DFT results

At the DFT-r2SCAN level, the (1 1 0) surface plane of Ag4Cu (P4/mmm, no. 123) (6.1 Å thin film) shows a surface energy of 1.09 J/m². At the DFT-r2SCAN level, the (10-10) surface of Ca2Cu4SiGe (P-3m1) (10.6 Å film) shows a surface energy of 1.40 J/m². At the DFT-PBEsol level, the (1 0 0) surface plane of Y2Pd2Cu3 (C2/m, no. 12) (8.9 Å thin film) shows a surface energy of 1.38 J/m². As measured, Pt (Fm-3m) has a mean surface energy of 2.28 J/m² (solid at melting point). At the DFT-PBEsol level, the (10-10) surface plane of platinum (P63/mmc, no. 194) (9.5 Å thin film) shows a surface energy of 1.60 J/m². According to r2SCAN+rVV10, the (3 1 1) surface plane of L12 NbRh3 (5.8 Å thin film) has a surface energy of 3.28 J/m². According to DFT-HSE06, the (1 1 0) surface plane of Sr5N2S2 (C2/m, no. 12) (13.4 Å thin film) has a surface energy of 0.64 J/m². According to DFT-HSE06, the (1 1 0) surface plane of Ba4Bi2S (C2/m, no. 12) (8.9 Å thin film) has a surface energy of 0.35 J/m². According to DFT-r2SCAN, the (1 1 0) surface plane of ZrTiAg (P4/nmm, no. 129) (9.8 Å thin film) has a surface energy of 1.77 J/m².